Simulation summary

Within HSE06, the point defect Mo_i in monoclinic HfO2 (remark: a lower state may be missing; less sure for a partly filled d or f shell; the host's gap may be too narrow; this method missed its lab check) is found to have a (+2/+1) double donor level above the valence band of 3.52 eV, a (+2/+1) double donor level below the conduction band of 2.16 eV, a (+1/0) donor level above the valence band of 4.40 eV and a (+1/0) donor level below the conduction band of 1.29 eV.
The point defect Co_Y in YAl3N4 in Cm (alloy with an ordered atomic arrangement) was studied in DD-RSH-CAM (remark: less sure for a partly filled d or f shell; this method missed its lab check), where its (+1/0) donor level above the valence band equals 0.77 eV, its (+1/0) donor level below the conduction band equals 3.50 eV, its (0/−1) acceptor level above the valence band equals 2.20 eV and its (0/−1) acceptor level below the conduction band equals 2.07 eV.
S_Zr point defect in suspended monolayer 1T-ZrS2 was studied in HSE06 (remark: such values missed their lab check), where its (0/−2) transition level above the valence band equals 1.86 eV, its (0/−2) transition level below the conduction band equals 0.19 eV and its (0/-2) charge transition level relative to the vacuum level equals -5.25 eV.
The point defect Mo_In in bixbyite In2O3 (ground-state configuration in each charge state) was studied in DD-r²SCAN (remark: not checked against measurements), where its (+2/+1) double donor level above the valence band equals 2.57 eV, its rate of change with pressure of E_T − E_V for the (+2/+1) level equals -9 meV/GPa and its d[E_C − ε(+2/+1)]/dP equals 45 meV/GPa.
a vacancy of W in free-standing monolayer WS2 (2H) under 2% biaxial compression was studied in HSE06 (remark: a charge is only barely stable; such values missed their lab check), where its (+1/0) donor level above the valence band equals 0.00 eV, its (+1/0) donor level below the conduction band equals 2.55 eV and its (+1/0) charge transition level relative to the vacuum level equals -6.03 eV.
Within r²SCAN+rVV10, Ge_Ga in free-standing monolayer GaTe (remark: such values missed their lab check) is found to have a (+1/0) donor level above the valence band of 1.09 eV, a (+1/0) donor level below the conduction band of 0.75 eV, a (+1/0) charge transition level relative to the vacuum level of -4.44 eV, a (0/−1) acceptor level above the valence band of 1.63 eV, a (0/−1) acceptor level below the conduction band of 0.22 eV and a (0/-1) charge transition level relative to the vacuum level of -3.91 eV.
S substituting for Mo in free-standing monolayer 2H-MoS2 was studied in r²SCAN+rVV10 with spin–orbit coupling (remark: such values missed their lab check), where its (+1/0) donor level above the valence band equals 0.00 eV, its (+1/0) donor level below the conduction band equals 1.73 eV, its (+1/0) charge transition level relative to the vacuum level equals -6.12 eV, its (0/−1) acceptor level above the valence band equals 1.34 eV, its (0/−1) acceptor level below the conduction band equals 0.39 eV and its (0/-1) charge transition level relative to the vacuum level equals -4.78 eV.
Within HSE06, interstitial Ag in α-Si3N4 in P31c (remark: a lower state may be missing; less sure for a partly filled d or f shell; a charge may not be stable; the host's gap may be too narrow; this method missed its lab check) is found to have a (+1/0) donor level above the valence band of 4.89 eV, a (+1/0) donor level below the conduction band of 1.25 eV, a (0/−1) acceptor level above the valence band of 4.94 eV and a (0/−1) acceptor level below the conduction band of 1.19 eV.